Crystal & Space group & Method & Remark & net magnetization [μB/atom] \\
\hline
CaV$_{2}$O$_{5}$ & Cmcm & DFT-r2SCAN & - & 0.0 \\
Co2CrO6 & P-31m & DFT-r2SCAN & the magnetic order is undecided & 0.0 \\
TlPO$_{3}$ & Pnma & r²SCAN+rVV10 & - & 0.0 \\
Be$_{2}$PN$_{3}$ & Cmc2$_{1}$ & DFT-r2SCAN & - & 0.0 \\
GaO & P6$_{3}$/mmc & r²SCAN+rVV10 & - & 0.0 \\
LiTlMgTe$_{2}$ & I$\bar{4}$m2 & HSEsol & - & 0.0 \\
perovskite RbCaH$_{3}$ & - & DFT-r2SCAN & - & 0.0 \\
SrMn$_{2}$O$_{4}$ & C222$_{1}$ & r²SCAN+U+rVV10 & - & 0.0 \\
CsTmO$_{2}$ & P6$_{3}$/mmc & DFT-r2SCAN & 4f moments left out & 0.0 \\
NaZn$_{4}$As$_{3}$ & R$\bar{3}$m & DFT-PBE & - & 0.0 \\
LaPtSi & P63/mmc & DFT-PBE & - & 0.0 \\
Cs$_{5}$CuBi$_{2}$ & R$\bar{3}$m & DFT-r2SCAN & - & 0.0 \\
ferripyrophyllite (FeSi$_{2}$O$_{5}$(OH)) & P$\bar{1}$ & r²SCAN+U & - & 0.0 \\
Li2VO2F & C2/m & r²SCAN+U & - & 0.0 \\
Mn2TaAs2F3 & C2 & r²SCAN+rVV10 & - & 0.0 \\
CuBr & P6422 & rev-vdW-DF2 & - & 0.0 \\
W$_{2}$FeCoP$_{2}$ & Pmc2$_{1}$ & DFT-PBE & - & 0.0 \\
PtBe & Pnma & DFT-r2SCAN & - & 0.0 \\
KLiSi$_{2}$O$_{5}$ & P2$_{1}$ & DFT-PBEsol & - & 0.0 \\
Lu$_{2}$CS & R$\bar{3}$m & DFT-HSE06 & - & 0.0 \\
La2YI3 & P6322 & r²SCAN+rVV10 & - & 0.0 \\
ScMnNi$_{4}$ & F$\bar{4}$3m & DFT-r2SCAN & - & 0.9 \\
BaNiCuGe$_{2}$ & I$\bar{4}$m2 & DFT-r2SCAN & - & 0.0 \\
Cs$_{2}$CdI$_{2}$Cl$_{2}$ & I4/mmm & HSEsol & - & 0.0 \\